compound & space group & case & theory & remark & result \\
\hline
a single Rh adatom on Fe(100) & - & - & RPBE & the same calculation in r2SCAN+rVV10 missed its lab check on barriers & E$_{d}$ (hopping, easiest direction) 1.202 eV; energy barrier for the exchange mechanism with a surface atom 1.074 eV \\
non-crystalline In–Ga–Zn oxide with [In]:[Ga]:[Zn] = 3:1:1 & - & In atom (bonded to 6 O at 2.12 to 2.30 Å), melt-quench model no. 7, without defects & r²SCAN with semicore states & such values missed their lab check, which had only other elements; a learned potential made the glass & ¹¹⁵In quadrupolar coupling constant C_Q 242 MHz \\
bare NiAl(110) surface & - & ordered monolayer of the sulfonic acid C12H26O3S (R-SO3H → RSO3* + ½ H2, R = dodecyl), molecular coverage 3.46 nm⁻², 2 per periodic cell & rev-vdW-DF2 & this kind of calculation missed its lab check; such tilts were far too large & average tilt of the tails away from the perpendicular to the surface 49.5 ° \\
H-Si(110) surface with each top Si atom singly terminated & - & etch step (*Si)(*SiH)2SiF + F(g) → (*SiH)2SiF2 + *Si• (F• breaking the Si-Si back bond), supercell cross-section 1.25 nm² & r²SCAN+rVV10 & its k-points omit Γ, so the gap may be too wide & calculated E$_{gap}$ (thin slab, incl. surface states, before reaction) 2.08 eV; calculated E$_{g}$ of the thin slab with adsorbed products, surface states included 1.12 eV \\
α-cristobalite SiO2(101) with 4.9 single silanols per nm² & - & reaction OH* + EtOH → OEt* + H2O (surface group's replacement), 1.63 nm² cell & transition-state theory on r²SCAN+rVV10 & not checked against measurements & base-10 logarithm of the forward reaction rate constant (s⁻¹) from the adsorbed complex at 300 °C 0.0; base-10 logarithm of the forward reaction rate constant (s⁻¹) from the adsorbed complex at 400 °C 1.8 \\
gaseous AlCl2(NEt2) & - & name: dichloro(diethylamido)aluminium & G0W0@ωB97X-D3(BJ)//ωB97X-D3(BJ) & not checked against measurements & binding energy of occupied level 8, counted from the highest, with levels of like energy grouped 13.2 eV; binding energy of occupied level 9, counted from the highest, with levels of like energy grouped 13.5 eV; binding energy of occupied level 10, counted from the highest, with levels of like energy grouped 13.7 eV; binding energy of occupied level 11, counted from the highest, with levels of like energy grouped 14.3 eV; binding energy of occupied level 12, counted from the highest, with levels of like energy grouped 14.4 eV; binding energy of occupied level 13, counted from the highest, with levels of like energy grouped 15.0 eV \\
delafossite platinum cobaltate & - & - & RPBE + Boltzmann transport & the same calculation in r2SCAN missed its lab check & EMFP at 295 K, ∥ a (ρλ product / phonon-limited resistivity) 48.5 nm; electron mean free path λ along c at 295 K, from the ρλ product and the phonon-limited resistivity 21.0 nm; current-weighted electron MFP along a at 295 K 50.3 nm; current-weighted electron MFP along c at 295 K 28.8 nm \\
elementary step Si$_{2}$H$_{6}$* → SiH$_{3}$SiH$_{2}$* + H* on the Co/Si-terminated CoSi(100) surface precovered by 1.3 iPr-amd nm⁻² & - & 1.56 nm² cell, iPr-amd: N,N'-diisopropylacetamidinate & RPBE//rev-vdW-DF2 & - & E$_{TS}$ − E(separately adsorbed products) 1.02 eV; TS energy vs. gas-phase reactant -0.30 eV \\
interstitial F in the subsurface of ferromagnetic Ni(111) & - & 5 F* per cell, areal density 10.5 nm⁻², weakest-binding one moved to its minimum-energy site in the first 2.15 Å under the surface, other F* staying adsorbed & rev-vdW-DF2 & this method missed its lab check on pure metals & ΔE relative to on-surface F 3.14 eV \\
Sn on Zr's site in amorphous Ni50Zr50 & - & mean over sites & PBEsol on r²SCAN geometries & not checked against measurements; a learned potential made the glass; only 2 sites gave a value; sites were chosen for an easy hop of the host's atom & binding energy of the solute–V_Zr pair at neighbouring sites (positive = bound) 0.01 eV; vacancy exchange barrier with a neighboring Zr vacancy 0.27 eV \\
CuAu-I ordered As$_{2}$GaIn & - & Fe substituting for Ga, total spin moment of 5 μB in the 0 charge state and 4 μB in the -1 charge state & DD-r²SCAN & such values missed their lab check & photoluminescence linewidth at 0 K for recombination of a valence-band hole with the defect in charge state -1 0.10 eV \\
reaction Ir(C2H4)2(Cp)* → Ir(C2H4)2* + (Cp)* on Ir(111) precovered with 5.6 CO per nm² & - & cell cross-section 1.61 nm^2 & optB88-vdW//rev-vdW-DF2 & the same calculation in rev-vdW-DF2 missed its lab check on clean surfaces' barriers; any barrier to entering the layer is left out; DFT didn't follow the whole path & TS energy vs. gas-phase reactant -0.26 eV \\
the reaction CH4* → CH3* + H* on Si-terminated MnP-type RhSi(011) (axes b < a < c) precovered with 8.8 CH3 per nm² & - & 1.58 nm² cell & r²SCAN+rVV10//rev-vdW-DF2 & the same calculation in rev-vdW-DF2 missed its lab check on clean surfaces' barriers; the layer rearranges into a lower form than its reference; the layer has a lower arrangement that the search missed; the barrier may be too high, as the path starts above the reactants' lowest state; counts from the reactant's rearranged layer; the top may be too high, as its layer is in a higher form than the reactant's; the search may have missed a lower arrangement of the layer; the barrier may be too low, as DFT didn't follow the whole path & activation energy (E$_{a}$) relative to the adsorbed reactant state 2.00 eV \\
EtSH adsorbed on GaAs(110), with one OH on each top Ga and one H on each top As & - & coverage 0.74 per nm², intact & r²SCAN+rVV10 & the surface is metastable, as it has a lower form; at best metastable, as a reacted form is lower in r2SCAN+rVV10 & distortion energy of the surface on adsorption 0.03 eV; E(adsorbate in adsorbed geometry) − E(relaxed free adsorbate) 0.02 eV; interaction energy between the deformed adsorbate and the deformed surface -0.61 eV; dispersion component of the adsorption energy from the nonlocal correlation functional -0.21 eV \\
niobium cluster containing 2 atoms, supported on molybdenum(110) & - & most stable configuration found, no reaction with the surface & DFT (PBEsol) & the same calculation in r2SCAN+rVV10 missed its lab check & energy gain per atom on clustering of isolated adatoms (positive if clustering is favorable) 0.31 eV; adatom detachment energy (one atom, final state an isolated adatom) 0.62 eV; E$_{f}$/atom, referenced to the bulk metal 0.55 eV \\
amorphous Ga-Zn oxide (Ga:Zn = 1:1) & - & Zn atom (bonded to 4 O; 3.83 Å from the defect) at an O vacancy holding one H (charge +1; as H on metal; the missing O was bonded to 2 Ga and 1 Zn; nearest metals Ga at 1.8 Å, Zn at 2.0 Å, Ga at 2.8 Å, Ga at 3.5 Å and Ga at 3.6 Å) & r2SCAN meta-GGA & not checked against measurements; a learned potential made the glass; without the cell's charged background, about 0.2 eV higher per unit of positive charge; with the core hole its sign may differ & Zn 1s BE shift (initial state only) vs. mean Zn BE of the defect-free film -0.42 eV; Zn 1s binding energy shift without final-state effects, relative to the same atom in the absence of the defect -0.06 eV \\
Al$_{7}$InN$_{8}$ & Cm & Mn interstitial, chemically ordered alloy & HSE06 hybrid DFT & a lower state may be missing; less sure for a partly filled d or f shell; the host's gap may be too narrow; this method missed its lab check & (3+/2+) charge transition level above the VBM 0.32 eV; (3+/2+) charge transition level below the CBM 4.22 eV; (2+/0) charge transition level above the VBM 3.52 eV; (2+/0) charge transition level below the CBM 1.02 eV \\
rhombohedral barium titanate & - & As substituting for O & r2SCAN meta-GGA & - & Bader charge of the As atom in charge state +7 2.61 e \\
pristine β-Si$_{3}$N$_{4}$(0001) & - & C atom (in C10H29N5Ta; bonded to 3 H and N; C-N 1.51 Å; one of 2 alike) of reacted Ta(NMe2)5 (split into C8H23N4Ta (on N and Si), H (on N) and C2H6N (on Si)), θ = 0.67 nm⁻² & HSE06 ΔSCF on r²SCAN+rVV10 geometries & not checked against measurements; the surface is metastable, as it has a lower form; other products may be lower & ΔE$_{b}$ C 1s relative to C bonded to 3 H and N in PDMAT vapor -0.30 eV \\
the aqueous cleavage of the Si-C bond of SiF3-CH=CH2 (a cluster model of a low-k film, as made or after a plasma) by HF & - & 3 further explicit waters, etchant at 1 mol/L, associative path & LC-ωPBE-D3(BJ)/SMD//B3LYP-D4 & this method missed its lab check & free energy of the pre-reaction complex with respect to the isolated reactants at 25 °C 35.8 kJ/mol; ΔG$_{IM}$ relative to the sum of the isolated reactants (adduct intermediate, T = 25 °C) 15.1 kJ/mol; free energy of the second transition state (Si–C bond breaking, 2 hydrogen transfers) with respect to the isolated reactants at 25 °C 108.2 kJ/mol; relative free energy of the product complex (PC) at 25 °C, with the sum of the isolated reactants set to zero -76.1 kJ/mol \\
clean Σ9 (221)[1$\bar{1}$0] symmetric tilt boundary of fcc Al & - & stretched perpendicular to the GB plane at 0 K, in-plane lattice parameters fixed, bicrystal of 80 sites, 5.6 Å minimum width, GBs 14 Å apart, energy cutoff of 450 eV, strain measured from the undoped bicrystal length, tension taken as positive & DFT (PBEsol) & not fully relaxed; a rearranged structure's, as it has already given way in part & tensile stress at 27% strain 6.5 GPa \\
decomposition of adsorbed CCCHCHCC to adsorbed CHCHCC and adsorbed C2 on Si/Ti-terminated Ti$_{5}$Si$_{3}$(0001) & - & - & rev-vdW-DF2 & this method missed its lab check; the program warned about an electronic state & activation energy (E$_{a}$) relative to the adsorbed reactant state 1.09 eV \\
HfF$_{4}$($\bar{1}$11) & - & reaction Hf* + 4 F* + 3 SiCl4(g) → Hf vacancy + HfFCl3(g) + 3 SiFCl3(g) at a top Hf atom (originally bonded to 6 F), 1.78 nm^2 surface supercell & HSE06-D3(BJ)//r²SCAN+rVV10 & r2SCAN+rVV10 missed its lab check on which materials etch & overall reaction energy, normalised to the number of atoms removed 1.86 eV \\
WO$_{3}$ in non-crystalline form & - & reaction W-O + HF → W-F + H-O of one molecule with one W-O bond, at one 1.71 Å bond picked for a low transition state, with the attacked W bonded to 5 O, and the leaving O to 1 W & rev-vdW-DF2 on r²SCAN+rVV10 geometries & the same calculation in r2SCAN+rVV10 missed its lab check on reaction energies; a learned potential made the glass; other bonds change too; its cells are open ones, with large voids; the search is unsure in glasses with a metal; the attacked bond doesn't fully break & Δ$_{r}$E relative to the infinitely separated molecule and glass, negative if exoergic -1.23 eV \\
anatase TiO$_{2}$(101) after fluorination to 10.3 F nm⁻² & - & reaction Ti* + F* + SiI4(g) → TiI* + SiFI3(g) at a top Ti atom (originally bonded to 4 O and 2 F), 1.16 nm^2 surface supercell & RPBE//r²SCAN+rVV10 & not checked against measurements & reaction energy of the ligand uptake step -0.10 eV \\
gas-phase dissociative ionization e⁻ + TiEt4 → TiEt3⁺ (rearranged) + C2H5 + 2 e⁻ & - & - & ωB97M-V//ωB97X-D3(BJ) & not checked against measurements & thermochemical reaction threshold ΔE(0 K) 8.00 eV \\
adsorbate-free W(110) & - & O atom (in C8H10O2Ru; bonded to C, and to W of the surface) of the adsorbed product of the step Ru(dmbd)(CO)3 → Ru(dmbd)(CO)2* + CO* (dmbd = 2,3-dimethylbutadiene), θ = 0.88 nm⁻² & r²SCAN on r²SCAN+rVV10 geometries & the product may have lower forms & net Bader charge of the oxygen atom in the ground state -1.13 e; atoms-in-molecules (AIM) charge on O with the core vacancy present and its charge counted -0.75 e; increase in the adsorbate's Bader electron population with the core hole (an overestimate of the charge transfer) 0.84 \\
gas-phase proton-transfer reaction TaBr$_{2}$I$_{3}$ + HI → TaBrI$_{4}$ + HBr & - & - & ωB97X-D3(BJ) & - & activation entropy ΔS‡ at 298 K and 1 bar for the singlet pathway from isolated reactants -148.0 J/(mol K); change in zero-point energy on going from the free reactants to the singlet transition state -3.5 kJ/mol \\
bare Pt(111) & - & Mo atom (bonded to 2 O and 2 Cl, and to 2 Pt of the surface) of intact adsorbed MoO2Cl2, coverage 0.94 per nm² & r²SCAN+rVV10 & partly dissociated, with a bond stretched by over 18% & vertical distance above the highest heavy atom of the adsorbate-free surface 2.3 Å \\
bare Ru(0001) & - & ordered monolayer of the carboxylic acid C7H5F9O2 (R-COOH → RCOO* + ½ H2, R = 1H,1H,2H,2H-perfluorohexyl) & r²SCAN+rVV10 on rev-vdW-DF2 geometries & this kind of calculation missed its lab check & coverage Γ of lowest E per molecule (tested at 2.27, 2.65 and 3.17) 3.17 molecules/nm² \\
non-crystalline In–Ga–Zn oxide with [In]:[Ga]:[Zn] = 2:1:1 & - & O atom (bonded to 3 In and 1 Zn; 2.98 Å from the defect) at an O vacancy (charge 0; the missing O was bonded to 1 In and 2 Ga; nearest metals In at 1.6 Å, Ga at 1.7 Å, Ga at 2.2 Å, Zn at 3.4 Å and Zn at 3.5 Å) & LAK on r²SCAN geometries & such values missed their lab check; a learned potential made the glass; the sign means little, as η is near 1 & ¹⁷O NMR quadrupolar coupling parameter C_Q 1.70 MHz \\
non-crystalline In–Ga–Zn oxide with [In]:[Ga]:[Zn] = 1:4:1 & - & O atom (bonded to 1 In, 1 Ga and 2 Zn; 2.81 Å from the defect) at interstitial H (charge -1; as H on metal; nearest metals In at 1.9 Å, Ga at 1.9 Å, Zn at 2.6 Å, Ga at 2.8 Å and Zn at 3.1 Å) & r2SCAN meta-GGA & not checked against measurements; a learned potential made the glass; usually not the lowest form at this charge; includes a lasting rearrangement of the glass; without the cell's charged background, about 0.2 eV higher per unit of positive charge; with the core hole its sign may differ & O 1s BE shift (initial state only) vs. mean O BE of the defect-free film 0.07 eV; O 1s binding energy shift without final-state effects, relative to the same atom in the absence of the defect 0.06 eV \\